When a Ga atom (bonded to 4 O; 2.71 Å from the defect) at an O vacancy (charge +2; the missing O was bonded to 1 In and 2 Zn; nearest metals In at 2.2 Å, Zn at 2.4 Å, Zn at 2.5 Å, Ga at 2.7 Å and Ga at 2.8 Å) in amorphous form of InGaZnO₄ is calculated with LAK on r2SCAN geometries (remark: such values missed their lab check; a learned potential made the glass), the quadrupole coupling C_Q of ⁷¹Ga is 25.2 MHz.